Relaxed structures from a DFT study of the ligand transfer O* + SOF2 → O-SOF* + F*, which hands F to a top Mg atom (originally bonded to 5 O) on bare MgO(100)

They can include metastable forms and reference structures, such as a clean host or a free molecule. Learned potentials proposed many of the starting structures, and made any amorphous part.

A slab (F2Mg48O49S), relaxed in r2SCAN+rVV10 with the first 32 atoms held:
100
Lattice="11.8655 0 0 0 11.8655 0 0 0 22.5" pbc="T T F"
O 1.464 1.476 6
O 4.431 1.476 6
O 7.397 1.476 6
O 10.364 1.476 6
Mg 2.948 2.96 6.04
Mg 5.915 2.96 6.04
Mg 8.881 2.96 6.04
Mg 11.847 2.96 6.04
O 1.464 4.442 6
O 4.431 4.442 6
O 7.397 4.442 6
O 10.364 4.442 6
Mg 2.948 5.926 6.04
Mg 5.915 5.926 6.04
Mg 8.881 5.926 6.04
Mg 11.847 5.926 6.04
O 1.464 7.408 6
O 4.431 7.408 6
O 7.397 7.408 6
O 10.364 7.408 6
Mg 2.948 8.892 6.04
Mg 5.915 8.892 6.04
Mg 8.881 8.892 6.04
Mg 11.847 8.892 6.04
O 1.464 10.375 6
O 4.431 10.375 6
O 7.397 10.375 6
O 10.364 10.375 6
Mg 2.948 11.859 6.04
Mg 5.915 11.859 6.04
Mg 8.881 11.859 6.04
Mg 11.847 11.859 6.04
Mg 7.393 1.491 8.015
Mg 1.467 1.478 8.112
Mg 10.357 1.477 8.148
O 2.947 2.958 8.117
O 11.843 2.962 8.114
Mg 1.47 4.446 8.118
Mg 4.438 4.436 8.135
Mg 10.372 4.454 8.117
O 2.943 5.931 8.109
O 5.914 5.927 8.116
O 8.886 5.926 8.112
O 11.85 5.93 8.111
Mg 1.466 7.406 8.112
Mg 4.428 7.401 8.118
Mg 7.396 7.403 8.113
Mg 10.368 7.408 8.116
O 2.945 8.89 8.113
O 5.911 8.899 8.114
O 8.881 8.898 8.118
O 11.851 8.889 8.111
Mg 1.464 10.371 8.117
Mg 4.415 10.362 8.109
Mg 7.402 10.377 8.142
Mg 10.372 10.367 8.12
O 2.951 11.853 8.113
O 11.843 11.855 8.116
O 5.942 0.017 8.157
O 8.851 0.018 8.174
Mg 4.44 1.497 8.151
O 5.941 2.929 8.154
O 8.858 2.933 8.169
Mg 7.382 4.429 8.157
O 4.422 1.446 10.22
O 1.46 1.476 10.227
O 10.357 1.484 10.213
Mg 0.002 2.962 10.196
Mg 2.937 2.963 10.209
O 1.461 4.442 10.229
O 4.383 4.487 10.203
O 7.419 4.454 10.207
O 10.402 4.479 10.225
Mg 2.943 5.93 10.198
Mg 5.913 5.932 10.21
Mg 8.879 5.947 10.197
Mg 11.857 5.932 10.199
O 1.465 7.41 10.232
O 4.431 7.414 10.23
O 7.398 7.415 10.228
O 10.364 7.409 10.23
Mg 2.941 8.882 10.199
Mg 5.911 8.869 10.196
Mg 8.882 8.867 10.2
Mg 11.856 8.882 10.198
O 4.405 10.347 10.23
O 10.402 10.334 10.22
O 1.466 10.375 10.231
O 7.379 10.383 10.23
Mg 5.797 11.766 10.205
Mg 0.002 11.86 10.199
Mg 2.925 11.86 10.197
Mg 8.987 3.095 10.289
Mg 9.008 11.734 10.323
Mg 5.783 3.092 10.531
O 7.348 1.399 10.802
O 8.673 0.243 12.409
S 7.663 1.307 12.353
F 8.654 2.691 12.36
F 5.954 2.975 12.38
